Simulation summary

Calculations on zinc-blende CSi (+4.5% strain along the [111] axis, no transverse cell relaxation) with GFN1-xTB (tight binding) yield a strain energy Es of 29.25 meV per atom and a tension-positive uniaxial stress of 17.78 GPa.